crystal & symmetry & system & theory & density of states within about 0.4 eV of the Fermi level [states/eV per atom] & spin polarisation near the Fermi level [%] & net spin moment of the cell [μB] & largest spin moment on one atom [μB] \\
\hline
WMo$_2$Ge$_3$Si$_3$ & Cm & Mn replacing Mo (Mn$_{\mathrm{Mo}}$) (next to 6 Ge and 4 Si), site fraction 1/6 & r²SCAN & 0.194 & 7.02 & 1.478 & 2.055 \\